Calculated properties

Q: What does LDA give for LaRbF4 (R-3m)?
A: The calculated smallest direct gap is 6.594 eV.

Q: What does mBJ give for NbInO4 (Cmmm)?
A: The calculated smallest direct gap is 3.130 eV.

Q: What does HSEsol give for Zn2Cd3MgO6 (P3m1)?
A: The calculated smallest direct gap is 0.810 eV.

Task: estimate the LDA result for GaSc3N4 (P3m1) (at the lattice parameters of In3GaN4).
Answer: calculated smallest direct gap 1.975 eV